Calculated properties

Formula, Symmetry, Case, Theory, Remark, Result
GaAs, -, "As_{Ga}-Be_{Ga} complex, charge 0, Cs symmetry, local vibrational mode: the highest of 3", r2SCAN, -, harmonic wavenumber ν̃ 482 1/cm; harmonic wavenumber for a supercell of 64 lattice sites with single-k-point sampling 473 1/cm
amorphous InGaZnO4 with 6.9 OH per nm², -, "band of the Ga-O stretch of OH bonded to Ga (the lower in wavenumber of 2 such; one mode per cell) at the reacting site before the step O-H* + SiMe3(NMe2) → O-SiMe3* + HNMe2, 1.2 nm² cell", r2SCAN+rVV10, "such values missed their lab check in r2SCAN+rVV10; one small patch, and a learned potential made the glass", band position (harmonic approximation) 627 1/cm
(2×1)-reconstructed Si(100) surface with each dimer capped by one NH2 and one H and all NH2 on the same side of the row, -, "gain peak (mostly the symmetric C-H stretch of CH3 bonded to Si) in the infrared difference spectrum (after less before, reacting groups only, field normal to the surface, 20 cm-1 line width) of the step N-H* + SiMe3(NMe2) → N-SiMe3* + HNMe2, slab model with a cell area of 1.2 nm²", r2SCAN+rVV10, the product may have lower forms, band position (harmonic approximation) 3014 1/cm
pristine Rh(111) slab, -, "band of the symmetric C-H stretch of CH3 bonded to Al and Rh (one mode per cell) at the reacting site before the step Cl* + AlMe2* → AlMe2Cl (earlier: AlMe2Cl monomer dissociates at its bond to Cl), slab model with a cell area of 1.0 nm²", rev-vdW-DF2, such values missed their lab check in r2SCAN+rVV10, band position (harmonic approximation) 2873 1/cm
α-cristobalite SiO2(101) with 4.9 single silanols per nm², -, "band of the Si-O stretch of OH bonded to Hf and Si (one mode per cell) at the reacting site after the step O-H* + HfCp(NMe2)3 → O-Hf(NMe2)3* + CpH, 1.6 nm² cell", r2SCAN+rVV10, such values missed their lab check in r2SCAN+rVV10; the product may have lower forms, band position (harmonic approximation) 871 1/cm; harmonic frequency ω of the deuterated analog (D for H) 869 1/cm
2H-WS2, P63/mmc, "N_{S}-V_{S} complex, 2H polytype, at the measured lattice, charge -1, C1 symmetry, local vibrational mode: the 4th highest of 4, mostly of atoms other than the defect's N, in a phonon gap", r2SCAN, "its lab check passed, but had no case like this", harmonic wavenumber ν̃ 201 1/cm
HfO2, Pca21, "Ta_{Hf}-H_{i} complex, charge 0, C1 symmetry, local vibrational mode: the 3rd highest of 3", PBEsol at r2SCAN's lattice, -, harmonic wavenumber ν̃ 1141 1/cm
β-Si3N4(0001) surface terminated with 6.0 NH2 and 6.0 NH per nm², -, "band of the symmetric N-H stretch of NH2 bonded to Hf (the lower in wavenumber of 2 such; one mode per cell) at the reacting site after the step N-H* + N-Hf(NH2)3* → (N)2Hf(NH2)2* + NH3 (earlier: HfCl4 binds at N-H and loses Cl as HCl, then NH3 replaces the grafted group's Cl with NH2, releasing HCl (three times)), slab model with a cell area of 1.5 nm²", rev-vdW-DF2, such values missed their lab check in r2SCAN+rVV10; the product may have lower forms, band position (harmonic approximation) 3350 1/cm
pristine Ru(0001) slab, -, "band of the symmetric C-H stretch of CH2 bonded to C and Zn (one mode per cell) at the reacting site before the step ZnEt* → Zn* + Et* (earlier: ZnEt2 dissociates at its bond to Et), slab model with a cell area of 1.0 nm²", PBEsol, such values missed their lab check in r2SCAN+rVV10, band position (harmonic approximation) 2946 1/cm
bixbyite In2O3, Ia-3, "Zr on In's site next to interstitial O, charge -1, C1 symmetry, local vibrational mode: the 5th highest of 5, mostly of atoms other than the defect's O", r2SCAN, "its lab check passed, but had no case like this; may lie within the host's longitudinal optical band", harmonic wavenumber ν̃ 635 1/cm
pristine Ir(111) slab, -, "band of the Mo-Cl stretch of Cl bonded to Mo (one mode per cell) at the reacting site before the step MoO2Cl* → MoO2* + Cl* (earlier: MoO2Cl2 dissociates at its bond to Cl), slab model with a cell area of 1.0 nm²", r2SCAN+rVV10, such values missed their lab check in r2SCAN+rVV10, band position (harmonic approximation) 422 1/cm
clean (0001) face of α-phase Al2O3, -, "band of the antisymmetric Mo-F stretch of F bonded to Mo (one mode per cell) at the reacting site after the step MoF6 → MoF5* + F*, slab model with a cell area of 1.4 nm²", rev-vdW-DF2, "such values missed their lab check in r2SCAN+rVV10; the product may have lower forms; less sure, as it couples to atoms that were held", band position (harmonic approximation) 610 1/cm
bare Mo(110), -, "band of the C-H stretch of CH bonded to two C and Ru (5 modes per cell) at the reacting site after the step RuCp2 → Ru(C5H5)* + C5H5*, 1.1 nm² cell", rev-vdW-DF2, such values missed their lab check in r2SCAN+rVV10; the product may have lower forms, intensity-weighted mean harmonic frequency 3153 1/cm
"hydroxylated wurtzite ZnO(0001), with 5.6 bridging OH per nm²", -, "band of the Hf-O stretch of O bonded to Hf and Zn (one mode per cell) at the reacting site after the step O-H* + HfCl4 → O-HfCl3* + HCl, 1.1 nm² cell", rev-vdW-DF2, such values missed their lab check in r2SCAN+rVV10; the slab has an unscreened polarization field; the product may have lower forms, band position (harmonic approximation) 784 1/cm